Simulation summary

The etch step *Ga + *OH + HI(g) → *Ga-I + H2O(g) (HI turning OH into H2O) on hydroxylated β-Ga$_2$O$_3$(010) with 5.8 terminal and 5.8 bridging OH per nm² (1.37 nm² surface cell) was studied in r2SCAN+rVV10 (remark: the saddle covers only a later part of the step), where its Ga-I distance at the transition state (a bond that the reaction forms) equals 3.42 Å, its O-H distance at the transition state (a bond that the reaction forms) equals 0.98 Å, its scissile I–H bond length in the transition structure equals 2.86 angstrom and its scissile O–Ga bond length in the transition structure equals 2.04 angstrom.